Q: What does DFT (LDA) give for V2O5 [I4/mmm]?
A: The density of states within about 0.2 eV of the Fermi level is 0.295 states/eV per atom.

Task: estimate the DFT-r2SCAN result for Al4N3As [Pmm2] (remark: doubtful: the k-mesh, or the interpolation on it, may be too coarse).
Answer: density of states within about 0.2 eV of the Fermi level 0.099 states/eV per atom

Q: What does revPBE give for Hf2VMoSi4 [Pmmm]?
A: The density of states within about 0.2 eV of the Fermi level is 0.810 states/eV per atom.

Task: estimate the GFN1-xTB (tight binding) result for GeSi3C3Sn [P3m1].
Answer: density of states within about 0.2 eV of the Fermi level 0.105 states/eV per atom, shear modulus (Hill average) 45.17 GPa, Young's modulus (Hill average) 122.3 GPa, elastic constant C11 233.1 GPa, elastic constant C12 75.02 GPa and elastic constant C13 97.94 GPa